DFT results

formula & symmetry & case & method & remark & result \\
\hline
Mn4NiC2As & P-6m2 & +0.8% biaxial strain in the (11-20) plane & r2SCAN & - & density of states within about 0.2 eV of the Fermi energy 0.564 states/eV per atom; near-E$_F$ spin polarization -35.25 %; largest single-site spin moment (m$_{max}$) 2.922 μ_B \\
CrMg6 & Fm-3m & - & AM05 & not the ground state & density of states within about 0.2 eV of the Fermi energy 0.525 states/eV per atom; largest single-site spin moment (m$_{max}$) 3.590 μ_B \\
SnCd$_3$SeTe$_3$ & Amm2, orthorhombic & applied [100]–[010] shear of +4.5% & LDA & - & density of states within about 0.2 eV of the Fermi energy 0.147 states/eV per atom \\
Pd$_5$ZnBi & P4/mmm, tetragonal & (001) plane strained biaxially by +3%, remaining dimensions unchanged & r2SCAN+rVV10 & doubtful & density of states within about 0.2 eV of the Fermi energy 0.613 states/eV per atom \\
PdTeI$_2$ & P2$_1$/m, monoclinic & applied [100]–[010] shear of +0.75% & rev-vdW-DF2 & doubtful: this method may have relaxed the cell to another structure than the given one & density of states within about 0.2 eV of the Fermi energy 0.110 states/eV per atom \\
L11 PtCu & - & - & PBEsol & - & density of states within about 0.2 eV of the Fermi energy 0.423 states/eV per atom; average electron speed at the Fermi level 7.411 10⁵ m/s \\
Ta$_2$TiSi$_2$C$_5$ & P3m1, trigonal & at 15 GPa & OFR2 & - & density of states within about 0.2 eV of the Fermi energy 0.361 states/eV per atom \\
TiTe$_3$ & P2$_1$/m, monoclinic & - & MS1 & - & density of states within about 0.2 eV of the Fermi energy 0.344 states/eV per atom \\
PtZn$_7$ & Fm$\bar{3}$m, cubic & - & vdW-DF3-opt2 & - & density of states within about 0.2 eV of the Fermi energy 0.239 states/eV per atom \\
LaNiAl & C2/m, monoclinic & - & HSE06 & - & density of states within about 0.2 eV of the Fermi energy 0.378 states/eV per atom; modulus of rigidity (Hill average) 37.10 GPa; Young's modulus (Voigt–Reuss–Hill average) 94.16 GPa; Poisson's ratio (Voigt–Reuss–Hill average) 0.269; longitudinal sound speed in the polycrystalline material 4.439 km/s; shear sound speed (polycrystalline) 2.496 km/s \\
B2 NiTi & Pm-3m & - & vdW-DF-cx & - & density of states within about 0.2 eV of the Fermi energy 1.393 states/eV per atom; average electron speed at the Fermi level 3.407 10⁵ m/s \\
Cu5Hg & Cmmm & - & LDA (VWN) & - & density of states within about 0.2 eV of the Fermi energy 0.292 states/eV per atom \\
VNi & P4/mmm, tetragonal & +1% uniaxial strain parallel to [001] & PBEsol & - & density of states within about 0.2 eV of the Fermi energy 0.899 states/eV per atom; average electron speed at the Fermi level 3.699 10⁵ m/s; strain-induced change in total energy 0.881 meV per atom; uniaxial stress (tension positive) 2.797 GPa \\
Ta$_3$WS$_6$ & R3, rhombohedral & +2.4% uniaxial strain parallel to [11$\bar{2}$0] & PBEsol & - & density of states within about 0.2 eV of the Fermi energy 0.522 states/eV per atom; strain-induced change in total energy 2.309 meV per atom; uniaxial stress (tension positive) 1.687 GPa \\
AgCu3Al6 & P3m1 & - & WC & - & density of states within about 0.2 eV of the Fermi energy 0.266 states/eV per atom \\
BaZrPd$_2$Sb$_2$ & P$\bar{3}$m1, trigonal & under biaxial strain of +3% in the (0001) plane & r2SCAN & - & density of states within about 0.2 eV of the Fermi energy 0.523 states/eV per atom; strain-induced change in total energy 24.01 meV per atom; mean in-plane stress (negative in compression) 4.845 GPa \\
ScPtAlGe & Cmcm, orthorhombic & - & r2SCAN & doubtful: it relaxed to a cell whose proportions differ from the given one's by over 8% & density of states within about 0.2 eV of the Fermi energy 0.337 states/eV per atom \\
Ga4SbBi3 & P-43m & - & TASK & - & density of states within about 0.2 eV of the Fermi energy 0.014 states/eV per atom \\
YCu & Cmcm, orthorhombic & keeping the YAu lattice & r2SCAN+SOC & - & density of states within about 0.2 eV of the Fermi energy 0.826 states/eV per atom; average electron speed at the Fermi level 3.158 10⁵ m/s \\
Ca3ScAu4 & P4/mmm & -3% biaxial strain in the (001) plane & r2SCAN-L & - & density of states within about 0.2 eV of the Fermi energy 0.708 states/eV per atom \\
TiNbInC & P$\bar{3}$m1, trigonal & - & r2SCAN & - & density of states within about 0.2 eV of the Fermi energy 0.318 states/eV per atom; modulus of rigidity (Hill average) 107.2 GPa; Young's modulus (Voigt–Reuss–Hill average) 260.9 GPa; elastic stiffness constant C$_{11}$ 308.3 GPa; elastic stiffness constant C$_{12}$ 77.49 GPa; elastic stiffness constant C$_{13}$ 84.23 GPa \\
NbAgCu$_4$ & F$\bar{4}$3m, cubic & - & PBEsol+SOC & - & density of states within about 0.2 eV of the Fermi energy 0.488 states/eV per atom \\
Fe$_2$CoPdNi$_4$ & P4/mmm, tetragonal & - & HSE03 & - & density of states within about 0.2 eV of the Fermi energy 0.309 states/eV per atom; near-E$_F$ spin polarization -45.72 %; largest single-site spin moment (m$_{max}$) 3.545 μ_B \\
ScNiAl$_2$ & Cmcm, orthorhombic & +3.6% uniaxial strain parallel to [100] & N12 & - & density of states within about 0.2 eV of the Fermi energy 0.502 states/eV per atom \\
Mo$_3$Co$_2$NiSi$_3$ & P3m1, trigonal & +2% uniaxial strain parallel to [1$\bar{1}$00] & PBEsol & - & density of states within about 0.2 eV of the Fermi energy 0.589 states/eV per atom; strain-induced change in total energy 1.255 meV per atom; uniaxial stress (tension positive) 1.566 GPa \\
fcc Rh & - & -1% uniaxial strain parallel to [110] & r2SCAN & - & density of states within about 0.2 eV of the Fermi energy 1.255 states/eV per atom; average electron speed at the Fermi level 6.335 10⁵ m/s; strain-induced change in total energy 1.991 meV per atom; uniaxial stress (tension positive) -4.707 GPa \\
AsSb & Fm-3m & - & HSE12s & doubtful: the k-mesh, or the interpolation on it, may be too coarse & density of states within about 0.2 eV of the Fermi energy 0.198 states/eV per atom; average electron speed at the Fermi level 7.070 10⁵ m/s \\
Y3Pd2Mg & P4/mmm & on the lattice of Y3Pd2Al & r2SCAN & - & density of states within about 0.2 eV of the Fermi energy 0.657 states/eV per atom \\
TiTa$_2$C & Cmmm, orthorhombic & - & PBEsol & - & density of states within about 0.2 eV of the Fermi energy 0.514 states/eV per atom; average electron speed at the Fermi level 3.245 10⁵ m/s \\
Nb$_8$Cu & I4/mmm, tetragonal & - & LDA & - & density of states within about 0.2 eV of the Fermi energy 1.051 states/eV per atom \\
Y$_2$AsSb & P3m1, trigonal & at 1.5 GPa & N12-SX & - & density of states within about 0.2 eV of the Fermi energy 0.121 states/eV per atom \\
NbW$_2$S$_6$ & Cm, monoclinic & - & vdW-DF2 & doubtful: the average over energy may be far from the value at the Fermi level itself, and can even change the other way & density of states within about 0.2 eV of the Fermi energy 0.335 states/eV per atom \\